Computed values

Within r2SCAN, a random alloy of Ag0.5Cu0.5GaO2 in R-3m is found to have a mixing energy of 12.9 meV/atom, an interaction parameter of 0.206 eV per shared site, a density of 6.81 g/cm³ and a volume above Vegard's law of -0.1 %. Within r²SCAN+rVV10, the random-alloy phase of Ca4Bi0.467P1.533O in I4/mmm, tetragonal is found to have a mixing energy of 16.6 meV/atom, an interaction parameter of 0.324 eV per shared site, a density of 3.38 g/cm³ and a volume above Vegard's law of 0.3 %. The random-alloy phase of Al0.25Tb0.75B2 in P6/mmm, hexagonal was studied in r2SCAN, where its mixing energy equals 24.3 meV/atom, its interaction parameter equals 0.389 eV per shared site, its density equals 6.97 g/cm³ and its volume above Vegard's law equals 4.2 %. Within r2SCAN, a random alloy of CuAl0.5B0.5Se2 in I-42d is found to have a mixing energy of 25.3 meV/atom, an interaction parameter of 0.405 eV per shared site, a density of 5.21 g/cm³ and a volume above Vegard's law of 0.0 %. Within r2SCAN, the random-alloy phase of Ta2Ni0.75Si0.25 in I4/mcm, tetragonal is found to have a mixing energy of -17.4 meV/atom, an interaction parameter of -0.278 eV per shared site, a density of 14.65 g/cm³ and a volume above Vegard's law of 0.1 %. Within r²SCAN+U, the random-alloy phase of LaV0.125Sc0.875O3 in Pnma, orthorhombic is found to have a mixing energy of 3.1 meV/atom, an interaction parameter of 0.140 eV per shared site, a density of 5.86 g/cm³ and a volume above Vegard's law of 0.1 %. A random alloy of Ti1.5Ta1.5AlC2 in P63/mmc was studied in r2SCAN, where its mixing energy equals -30.5 meV/atom, its interaction parameter equals -0.244 eV per shared site, its density equals 8.44 g/cm³ and its volume above Vegard's law equals 0.0 %. The random-alloy phase of Mo0.974Si0.026S2 in R3m, rhombohedral was studied in r²SCAN+rVV10 (remark: The semilocal gap was 0.09 eV narrower at other k-points than at the end members' valleys, so the gap is too wide by about that), where its mixing energy equals 15.9 meV/atom, its interaction parameter equals 1.915 eV per shared site, its density equals 4.88 g/cm³ and its volume above Vegard's law equals -0.3 %. Within r²SCAN+U, the random-alloy phase of V0.75Cr0.25O2 in Pmma, orthorhombic is found to have a mixing energy of -28.4 meV/atom, an interaction parameter of -0.454 eV per shared site, a net spin moment of 0.42 μB/atom, a density of 4.64 g/cm³ and a volume above Vegard's law of 1.5 %. A random alloy of Ca0.25Sr0.75SiO3 in P-1 was studied in r2SCAN, where its mixing energy equals 2.9 meV/atom, its interaction parameter equals 0.078 eV per shared site, its density equals 3.66 g/cm³ and its volume above Vegard's law equals 0.1 %. The random-alloy phase of Zr2Si0.75Ni0.25 in I4/mcm, tetragonal was studied in r2SCAN, where its mixing energy equals 33.7 meV/atom, its interaction parameter equals 0.539 eV per shared site, its density equals 6.29 g/cm³ and its volume above Vegard's law equals 0.4 %. Within r²SCAN+U, the random-alloy phase of V0.5Rh1.5O3 in R-3c, rhombohedral is found to have a mixing energy of 1.0 meV/atom, an interaction parameter of 0.013 eV per shared site, a net spin moment of 0.00 μB/atom, a density of 7.23 g/cm³ and a volume above Vegard's law of -0.1 %. The random-alloy phase of LaTiCrAl20 in Fd-3m, cubic was studied in r2SCAN, where its mixing energy equals 4.4 meV/atom, its interaction parameter equals 0.203 eV per shared site, its net spin moment equals 0.06 μB/atom, its density equals 3.36 g/cm³ and its volume above Vegard's law equals 0.0 %. The random-alloy phase of Fe0.75In1.25O3 in R-3c, rhombohedral was studied in r²SCAN+U, where its mixing energy equals 40.8 meV/atom, its interaction parameter equals 0.436 eV per shared site, its density equals 6.58 g/cm³ and its volume above Vegard's law equals 0.5 %. Within r2SCAN, a random alloy of Ga1.5B0.5Se3 in Cc is found to have a mixing energy of 26.4 meV/atom, an interaction parameter of 0.352 eV per shared site, a density of 4.98 g/cm³ and a volume above Vegard's law of 0.5 %. Within r2SCAN, the random-alloy phase of Ti3Si0.714Ge0.286C2 in P6_3/mmc, hexagonal is found to have a mixing energy of 0.6 meV/atom, an interaction parameter of 0.018 eV per shared site, a density of 4.78 g/cm³ and a volume above Vegard's law of 0.0 %. Within r2SCAN, the random-alloy phase of MgTa0.714Bi1.286O6 in P4_2/mnm, tetragonal is found to have a mixing energy of 14.3 meV/atom, an interaction parameter of 0.281 eV per shared site, a density of 7.81 g/cm³ and a volume above Vegard's law of 0.1 %. Within r2SCAN, the random-alloy phase of La3Ir0.25Sb0.75O7 in Cmcm, orthorhombic is found to have a mixing energy of 1.4 meV/atom, an interaction parameter of 0.085 eV per shared site, a net spin moment of 0.00 μB/atom, a density of 6.76 g/cm³ and a volume above Vegard's law of 0.2 %. The random-alloy phase of SrAlIn3 in I4/mmm, tetragonal was studied in r2SCAN, where its mixing energy equals 14.3 meV/atom, its interaction parameter equals 0.095 eV per shared site, its density equals 5.59 g/cm³ and its volume above Vegard's law equals -0.2 %. Within r2SCAN, the random-alloy phase of Ni0.25Zn0.75Pt in P4/mmm, tetragonal is found to have a mixing energy of 8.9 meV/atom, an interaction parameter of 0.095 eV per shared site, a net spin moment of 0.14 μB/atom, a density of 15.45 g/cm³ and a volume above Vegard's law of 0.1 %. The random-alloy phase of Cd0.114Zn0.886Te in F-43m, cubic was studied in r²SCAN+rVV10, where its mixing energy equals 4.5 meV/atom, its interaction parameter equals 0.089 eV per shared site, its density equals 5.72 g/cm³ and its volume above Vegard's law equals -0.1 %. A random alloy of V1.5Nb0.5GaC in P63/mmc was studied in r2SCAN, where its mixing energy equals 26.2 meV/atom, its interaction parameter equals 0.280 eV per shared site, its density equals 6.80 g/cm³ and its volume above Vegard's law equals 0.6 %. The random-alloy phase of In0.233Y0.767Te in Fm-3m, cubic was studied in r²SCAN+rVV10, where its mixing energy equals -63.8 meV/atom, its interaction parameter equals -0.713 eV per shared site, its density equals 6.10 g/cm³ and its volume above Vegard's law equals 4.1 %. The random-alloy phase of AlSb0.891As0.109 in F-43m, cubic was studied in r²SCAN+rVV10, where its mixing energy equals 10.0 meV/atom, its interaction parameter equals 0.206 eV per shared site, its density equals 4.20 g/cm³ and its volume above Vegard's law equals -0.1 %. Within r²SCAN+U, the random-alloy phase of GdV0.875Al0.125O3 in Pnma, orthorhombic is found to have a mixing energy of 4.6 meV/atom, an interaction parameter of 0.213 eV per shared site, a net spin moment of 1.05 μB/atom, a density of 7.38 g/cm³ and a volume above Vegard's law of 0.1 %. The random-alloy phase of SrAl3In in I4/mmm, tetragonal was studied in r2SCAN, where its mixing energy equals 16.4 meV/atom, its interaction parameter equals 0.109 eV per shared site, its density equals 3.96 g/cm³ and its volume above Vegard's law equals -0.3 %. Within r2SCAN, the random-alloy phase of YPd0.238Ni0.762Al in P-62m, hexagonal is found to have a mixing energy of 3.0 meV/atom, an interaction parameter of 0.050 eV per shared site, a density of 5.56 g/cm³ and a volume above Vegard's law of 0.1 %. The random-alloy phase of YSi0.25Co0.75 in Cmcm, orthorhombic was studied in r2SCAN, where its mixing energy equals 24.8 meV/atom, its interaction parameter equals 0.264 eV per shared site, its density equals 5.47 g/cm³ and its volume above Vegard's law equals 0.8 %. Within r2SCAN, the random-alloy phase of Mo1.25V3.75Si3 in I4/mcm, tetragonal is found to have a mixing energy of -14.7 meV/atom, an interaction parameter of -0.126 eV per shared site, a density of 6.22 g/cm³ and a volume above Vegard's law of 0.2 %. The random-alloy phase of RhGa0.233Mg0.767 in Pm-3m, cubic was studied in r2SCAN, where its mixing energy equals -66.9 meV/atom, its interaction parameter equals -0.748 eV per shared site, its density equals 7.96 g/cm³ and its volume above Vegard's law equals -0.7 %. Within r²SCAN+U, a random alloy of CaMo0.75Fe0.25O3 in Pnma (remark: One of its two starts of the spins gave no result, and may have been far lower, so its energies are only upper limits) is found to have a mixing energy of -59.2 meV/atom, an interaction parameter of -1.578 eV per shared site, a density of 4.90 g/cm³ and a volume above Vegard's law of 1.1 %. Within r²SCAN+U, the random-alloy phase of LuNi0.25Fe0.75O3 in Pnma, orthorhombic is found to have a mixing energy of 12.5 meV/atom, an interaction parameter of 0.333 eV per shared site, a net spin moment of 0.00 μB/atom, a density of 8.59 g/cm³ and a volume above Vegard's law of 0.1 %.